Calculated properties

Crystal  System  Theory  ∠(C–Ta–O)_max [degrees]
gaseous Ta(O)Me3⁺  doublet, cation of: trimethyloxotantalum  ωB97X-D3(BJ)  108